Calculated properties

aqueous [Sc(OH)3(H2O)3], distorted octahedral, singlet by ωB97M-V/SMD//B3LYP-D4 with no outer waters => IAO-derived charge on the scandium atom 1.32 e, average intrinsic atomic orbital (IAO) charge per OH ligand -0.58 e, average IAO charge per water ligand 0.14 e, charge of the most positive hydrogen atom in the intrinsic atomic orbital basis 0.431 e
aqueous [Sc(C2H6O7P2)(H2O)5]⁺, capped trigonal prismatic, singlet, ligand bound by 2 phosphoryl O, protonated at alcohol O and phosphoryl O ×2; ligand, in any protonation state: 1-hydroxyethane-1,1-diphosphonate by ωB97M-V/SMD//B3LYP-D4 with no outer waters => IAO-derived charge on the scandium atom 1.42 e, intrinsic atomic orbital charge on the 1-hydroxyethane-1,1-diphosphonate ligand -1.22 e, average IAO charge per water ligand 0.16 e, charge of the most positive hydrogen atom in the intrinsic atomic orbital basis 0.441 e